| formula | symmetry | case | theory | remark | result |
|---|---|---|---|---|---|
| Ba$_{3}$HfTi$_{2}$O$_{9}$ | P4/mmm, No. 123 | at p = 15 GPa | PBEsol | - | calculated bandgap energy 1.97 eV |
| MgZn$_{4}$S$_{5}$ | R3m, No. 160 | ε = -3.6% along [11$\bar{2}$0], all other strain components zero | r2SCAN | - | strain energy per atom 10.58 meV atom⁻¹; uniaxial stress (tension positive) -4.642 GPa |
| WMo$_{6}$C$_{7}$ | P$\bar{6}$m2, No. 187 | at p = 6 GPa | WC | - | electronic DOS in a window of about ±0.4 eV centered on the Fermi energy 0.209 states/eV per atom |
| HfTaNi$_{6}$ | P$\bar{6}$m2, No. 187 | (11$\bar{2}$0) in-plane biaxial strain of -1% | PW91 | - | electronic DOS in a window of about ±0.2 eV centered on the Fermi energy 0.463 states/eV per atom |
| Hf$_{3}$TiO$_{8}$ | P4/mmm, No. 123 | - | PBE | - | formation energy from the elements -3.19 eV/atom |
| InAlSb$_{2}$ | Cm, No. 8 | (100) biaxial strain, ε$_{∥}$ = +1%, ε$_{⊥}$ = 0 | PBE | - | electronic DOS in a window of about ±0.2 eV centered on the Fermi energy 0.451 states/eV per atom; strain energy per atom 1.595 meV atom⁻¹; mean in-plane stress σ$_{∥}$ (positive = tensile) 1.131 GPa |
| ZrTaC$_{2}$ | P4/mmm, No. 123 | (001) in-plane biaxial strain of +1.6% | LDA | - | electronic DOS in a window of about ±0.2 eV centered on the Fermi energy 0.294 states/eV per atom; ⟨v$_{F}$⟩ 7.363 10⁵ m/s |
| KLaHfTiO$_{6}$ | F$\bar{4}$3m, No. 216 | - | PBE | - | calculated minimum direct band gap 2.427 eV |
| NaMnAsO$_{4}$ | Pnma, No. 62 | +2.4% shear, axes [010] and [100] | PBE | not the ground state | net magnetic moment μ 0.71 μ_B/atom |
| BaPdF$_{4}$ | I4/mcm, No. 140 | (110) in-plane biaxial strain of -2.25% | PBE | - | V/N 17.7 Å³/atom |
| Ti3SiO8 | C2/m | +1% biaxial strain in the (001) plane | PBEsol | - | unit cell dimension a 9.026 Å; cell length b 5.840 Å; unit-cell edge length c 4.455 Å; crystal density 4.238 g/cm3; average nearest-neighbor distance 1.857 Å; shortest O nearest-neighbour distance 1.797 Å |
| IrSi | P2$_{1}$3, No. 198 | - | PBE | - | G$_{VRH}$ 84.51 GPa; Hill-averaged Young's modulus 227.6 GPa; elastic tensor component C$_{11}$ 353.9 GPa; elastic tensor component C$_{12}$ 193.7 GPa; elastic tensor component C$_{44}$ 87.57 GPa |
| InGaSe$_{2}$ | P$\bar{6}$m2, No. 187 | (0001) in-plane biaxial strain of +1.6% | PBEsol+D3(BJ) | doubtful: the gap is so narrow that the bands may be inverted | electron effective mass 0.06 m0 |
| 24R-SiC | R3m, No. 160 | (10$\bar{1}$0) in-plane biaxial strain of +1.6% | PET-MAD-S 1.6 (machine-learned potential) | - | strain energy per atom 7.931 meV atom⁻¹; mean in-plane stress σ$_{∥}$ (positive = tensile) 7.609 GPa |
| Zr$_{2}$Nb$_{4}$C$_{3}$N$_{3}$ | P3m1, No. 156 | - | MACE-MPA-0 (machine-learned potential) | - | formation energy from the elements -0.93 eV/atom |
| GeSb2Te4 | I-4m2 | - | PBEsol | - | V/N 31.0 Å³/atom |